First-principles data

[HSE06 on r2SCAN geometries] Zn2SnO4 (P4122) with Ti on 12.5% of the Zn sites (3.1×10²¹ cm⁻³), periodic array of neutral dopants, site beside 6 O, at the undoped r2SCAN lattice, no spin-orbit coupling (remark: not checked against measurements; unreliable, as the coarse k-mesh may polarize the carriers falsely): conduction band edge spin splitting (minority minus majority) = -0.002 eV